Computed values

At the PBE+U level, BaCr₂P₄O₁₄ (P1̄) shows a volume per atom of 13.8 Å³/atom.